{"formula": "OH-terminated amorphous SiO₂ (4.1 OH nm⁻²)", "case": "reaction MoOF4 → MoOF3* + F* at a full inhibitor layer of acetic acid (bound by AcOH + OH* → C2H3O2* + H2O; 3.4 per nm²), less one molecule per cell,, surface cell area 1.45 nm², p = 10 Pa", "xc": "transition-state theory on HSE06-D3(BJ)//r2SCAN+rVV10", "remark": "not checked against measurements; one patch of a glass that a learned potential made; the slab has a lower form; with estimated vibrations", "log10 of the rate constant of the reaction from the adsorbed state in s⁻¹ (400 °C)": 1.7}
{"formula": "OH-terminated amorphous HfO₂ (6.7 OH nm⁻²)", "case": "reaction OH* + BuSH → SBu* + H2O (BuSH = butanethiol), surface cell area 1.19 nm², p = 10 Pa", "xc": "transition-state theory on HSE06-D3(BJ)//r2SCAN+rVV10", "remark": "r2SCAN+rVV10 missed its lab check on sticking probabilities; a lower path may exist; one patch of a glass that a learned potential made; with estimated vibrations", "log10 of the rate constant of the reaction from the adsorbed state in s⁻¹ (250 °C)": 8.4}
{"formula": "amorphous Si₃N₄ with surface densities of 4.3 NH₂ and 4.3 NH per nm²", "case": "reaction Mo(CO)6 → Mo(CO)5* + CO at a full inhibitor layer of acetic acid (bound by AcOH + NH2* → C2H3O2* + NH3; 4.3 per nm²), less one molecule per cell,, surface cell area 1.16 nm², p = 10 Pa", "xc": "transition-state theory on optB88-vdW//r2SCAN+rVV10", "remark": "not checked against measurements; its edge-sharing tetrahedra may be unusually reactive; one patch of a glass that a learned potential made; the slab has a lower form; with estimated vibrations", "log10 of the rate constant of the reaction from the adsorbed state in s⁻¹ (250 °C)": 1.0}
{"formula": "bare (110) face of molybdenum", "case": "reaction [C4H9S]* + MoO2(acac)2 → acac* + [C4H9S]MoO2(acac) (MoO2(acac)2 = bis(acetylacetonato)dioxomolybdenum) at a full inhibitor layer of butanethiol (bound by BuSH → C4H9S* + ½ H2; 5.9 per nm²), less one molecule per cell,, surface cell area 1.54 nm², p = 10 Pa", "xc": "transition-state theory on optB88-vdW//r2SCAN+rVV10", "remark": "not checked against measurements; from a constrained structure, not a true saddle; with estimated vibrations", "log10 of the rate constant of the reaction from the adsorbed state in s⁻¹ (250 °C)": -15.2}
{"formula": "O-terminated TiN(111) with 1 ML O on the sites of the next N layer and H on 1/3 of the O atoms", "case": "reaction Ru(tmm)(CO)3 → Ru(tmm)(CO)2* + CO (Ru(tmm)(CO)3 = tricarbonyl(trimethylenemethane)ruthenium) at a full inhibitor layer of trimethoxy(propyl)silane (bound by Si(nPr)(OMe)3 + H* → SiC5H13O2* + CH4O; 1.8 per nm²), surface cell area 1.62 nm², p = 10 Pa", "xc": "transition-state theory on rev-vdW-DF2//r2SCAN+rVV10", "remark": "not checked against measurements; from a constrained structure, not a true saddle; with estimated vibrations", "log10 of the rate constant of the reaction from the adsorbed state in s⁻¹ (250 °C)": -8.2}
{"formula": "bare (110) face of tungsten", "case": "reaction MoO2Cl2 → MoO2Cl* + Cl* at a full inhibitor layer of butanal (bound by butanal → C4H7O* + ½ H2; 4.0 per nm²), surface cell area 1.48 nm², p = 10 Pa", "xc": "transition-state theory on optB88-vdW//r2SCAN+rVV10", "remark": "not checked against measurements; with estimated vibrations", "log10 of the rate constant of the reaction from the adsorbed state in s⁻¹ (400 °C)": 5.3}
{"formula": "OH-terminated amorphous Al₂O₃ (7.2 OH nm⁻²)", "case": "reaction [CHO2]* + MoO2Cl2 → Cl* + [CHO2]MoO2Cl* at a full inhibitor layer of HCOOH (bound by HCOOH + OH* → CHO2* + H2O; 4.5 per nm²), surface cell area 1.11 nm², p = 10 Pa", "xc": "transition-state theory on rev-vdW-DF2//r2SCAN+rVV10", "remark": "not checked against measurements; an unconfirmed saddle; one patch of a glass that a learned potential made; the slab has a lower form; with estimated vibrations", "log10 of the rate constant of the reaction from the adsorbed state in s⁻¹ (400 °C)": 2.3}
{"formula": "OH-terminated amorphous TiO₂ (4.1 OH nm⁻²)", "case": "reaction Ru(tmm)(CO)3 → Ru(tmm)(CO)2* + CO (Ru(tmm)(CO)3 = tricarbonyl(trimethylenemethane)ruthenium) at a full inhibitor layer of trimethoxy(propyl)silane (bound by Si(nPr)(OMe)3 + H* → SiC5H13O2* + CH4O; 2.0 per nm²), less one molecule per cell,, surface cell area 1.46 nm², p = 10 Pa", "xc": "transition-state theory on rev-vdW-DF2//r2SCAN+rVV10", "remark": "not checked against measurements; an unconfirmed saddle; one patch of a glass that a learned potential made; with estimated vibrations", "log10 of the rate constant of the reaction from the adsorbed state in s⁻¹ (250 °C)": -6.6}
{"formula": "bare (0001) face of ruthenium", "case": "reaction [C6H15O3Si]* + Ru(PhEt)(Et-chd) → [C6H15O3Si]Ru(PhEt)* + Et-chd (Ru(PhEt)(Et-chd) = (1-ethyl-1,4-cyclohexadiene)(ethylbenzene)ruthenium) at a full inhibitor layer of trimethoxy(propyl)silane (bound by Si(nPr)(OMe)3 → SiC6H15O3* + ½ H2; 1.9 per nm²), less one molecule per cell,, surface cell area 1.57 nm², p = 10 Pa", "xc": "transition-state theory on optB88-vdW//r2SCAN+rVV10", "remark": "not checked against measurements; from a constrained structure, not a true saddle; the constraint may raise the top; with estimated vibrations", "log10 of the rate constant of the reaction from the adsorbed state in s⁻¹ (250 °C)": -19.8}
{"formula": "amorphous Ta2O5 with 4.7 OH per nm²", "case": "reaction MoCl5 → MoCl4* + Cl* at a full inhibitor layer of ethanol (bound by EtOH + OH* → C2H5O* + H2O; 4.7 per nm²), less one molecule per cell,, 1.27 nm² cell, gas at 10 Pa", "xc": "transition-state theory on HSE06-D3(BJ)//r2SCAN+rVV10", "remark": "not checked against measurements; from a constrained structure, not a true saddle; one patch of a glass that a learned potential made; the slab has a lower form; with estimated vibrations", "log10 of the rate constant of the reaction from the adsorbed state in s⁻¹ (400 °C)": 3.7}
{"formula": "hydroxylated m-ZrO₂(1̄11) with 4.5 × 10¹⁴ bridging OH/cm²", "case": "reaction O-[C5H13O2Si]* + Ru(EtCp)2 → O-Ru(EtCp)* + [C5H13O2Si]EtCp* (Ru(EtCp)2 = bis(ethylcyclopentadienyl)ruthenium) at a full inhibitor layer of trimethoxy(propyl)silane (bound by Si(nPr)(OMe)3 + H* → SiC5H13O2* + CH4O; 2.3 per nm²), less one molecule per cell,, surface cell area 1.33 nm², p = 10 Pa", "xc": "transition-state theory on ωB97M-V//r2SCAN+rVV10", "remark": "not checked against measurements; with estimated vibrations", "log10 of the rate constant of the reaction from the adsorbed state in s⁻¹ (250 °C)": -28.2}
{"formula": "bare (111) face of copper", "case": "reaction [C4H9S]* + HfI4 → I* + [C4H9S]HfI3 at a full inhibitor layer of butanethiol (bound by BuSH → C4H9S* + ½ H2; 6.1 per nm²), surface cell area 1.48 nm², p = 10 Pa", "xc": "transition-state theory on optB88-vdW//r2SCAN+rVV10", "remark": "not checked against measurements; a higher saddle may lie on the way; a surface atom is drawn up, over an unknown barrier; an inhibitor lifts off the surface, over an unknown barrier; from a constrained structure, not a true saddle; includes a rearrangement of the surface; the top may be a constrained point on the way into the layer; with estimated vibrations", "log10 of the rate constant of the reaction from the adsorbed state in s⁻¹ (250 °C)": -5.6}